First-principles data

Task: estimate the r²SCAN result for an O atom (bonded to 2 In and 1 Ga; 2.62 Å from the defect) at an O vacancy holding one H (charge +1; as H on metal; the missing O was bonded to 1 In and 2 Ga; nearest metals Ga at 1.9 Å, In at 2.3 Å, Ga at 2.5 Å, Ga at 2.8 Å and Ga at 3.5 Å) in a-InGaO (In:Ga = 1:2) (remark: not checked against measurements; a learned potential made the glass; without the cell's charged background, about 0.2 eV higher per unit of positive charge; with the core hole its sign may differ).
Answer: initial-state contribution to the O 1s binding energy shift from the average over O atoms in the defect-free film -0.23 eV and O 1s binding energy shift without final-state effects, relative to the same atom in the absence of the defect 0.08 eV

Q: What does r²SCAN give for an O atom (bonded to 3 In; 2.96 Å from the defect) at an O vacancy (charge 0; the missing O was bonded to 3 In; nearest metals In at 1.6 Å, In at 1.9 Å, In at 2.1 Å, In at 3.6 Å and In at 3.6 Å) in a-InZnO (In:Zn = 5:1) (remark: not checked against measurements; a learned potential made the glass; with the core hole its sign may differ)?
A: The initial-state contribution to the O 1s binding energy shift from the average over O atoms in the defect-free film is -0.58 eV and the O 1s binding energy shift without final-state effects, relative to the same atom in the absence of the defect is 0.17 eV.

Task: estimate the r²SCAN result for an O atom (bonded to 1 In and 3 Zn; 2.92 Å from the defect) at an O vacancy holding one H (charge +1; as H on metal; the missing O was bonded to 4 Zn; nearest metals Zn at 1.9 Å, Zn at 1.9 Å, Zn at 2.0 Å, Zn at 2.5 Å and Zn at 3.5 Å) in amorphous In-Zn oxide (In:Zn = 1:2) (remark: not checked against measurements; a learned potential made the glass; without the cell's charged background, about 0.2 eV higher per unit of positive charge; with the core hole its sign may differ).
Answer: initial-state contribution to the O 1s binding energy shift from the average over O atoms in the defect-free film 0.04 eV and O 1s binding energy shift without final-state effects, relative to the same atom in the absence of the defect 0.10 eV

Task: estimate the r²SCAN result for an O atom (bonded to 1 In and 3 Zn; 3.68 Å from the defect) at an O vacancy (charge +2; the missing O was bonded to 1 In and 3 Zn; nearest metals Zn at 2.1 Å, Zn at 2.1 Å, In at 2.5 Å, Zn at 2.8 Å and In at 3.3 Å) in a-InZnO (In:Zn = 1:3) (remark: not checked against measurements; a learned potential made the glass; without the cell's charged background, about 0.2 eV higher per unit of positive charge; with the core hole its sign may differ).
Answer: initial-state contribution to the O 1s binding energy shift from the average over O atoms in the defect-free film 0.07 eV and O 1s binding energy shift without final-state effects, relative to the same atom in the absence of the defect 0.07 eV